Computed values

Calculations on manganese on a lattice site (Mn_Si) in diamond cubic Si (charge -1, spin 2, about Cs symmetry, nucleus: Si with 4 Si at 2.33 to 2.36 Å, 3.87 Å from the atom with the most spin, mean of 2 alike) with r2SCAN on HSE06 geometries (remark: may be spin-contaminated) yield a net spin on the atom (in its Voronoi cell) of 0.014 electrons.